Computed values

crystal  functional  remark  result
an O vacancy in amorphous InGaZnO4 of low density (4.75 g/cm³)  HSE06 + transition-state theory with r2SCAN prefactors  a learned potential made the glass; not checked against measurements  standard deviation over samples of the activation energy of the defect's diffusivity (charge +2, 100 to 400 °C) 0.16 eV
interstitial H in a non-crystalline In-Ga-Zn mixed oxide (In:Ga:Zn = 5:1:6 by moles of metal)  DD-PBE0 + transition-state theory with r2SCAN prefactors  a learned potential made the glass; the activation energy is too high, to judge by measurements  standard deviation over samples of the activation energy of the defect's diffusivity (charge +1, 100 to 400 °C) 0.13 eV